Simulation summary

When the nearest metal to an H on metal at an O vacancy holding one H (charge +1) in low-density a-InGaZnO4 model with ρ = 5.24 g·cm⁻³ is calculated with LAK ΔSCF on r2SCAN geometries (remark: not checked against measurements; a learned potential made the glass; without the cell's charged background, about 0.2 eV higher per unit of positive charge; some sites aren't minima in HSE06; some sites include a lasting rearrangement of the glass), the avg. ΔBE(Ga 2p) (13 Ga sites, vs. mean Ga BE of the defect-free film) is 0.19 eV, the minimum Ga 2p core-level binding-energy shift over 13 Ga sites (relative to the Ga mean in the defect-free film) is -0.32 eV, the shift in Ga 2p core-electron binding energy (ΔCEBE) from the Ga average of the film without defects, maximum of 13 gallium sites is 0.64 eV, the avg. ΔBE(Zn 2p) (7 Zn sites, vs. mean Zn BE of the defect-free film) is 0.31 eV, the minimum Zn 2p core-level binding-energy shift over 7 Zn sites (relative to the Zn mean in the defect-free film) is -0.02 eV and the shift in Zn 2p core-electron binding energy (ΔCEBE) from the Zn average of the film without defects, maximum of 7 zinc sites is 0.91 eV.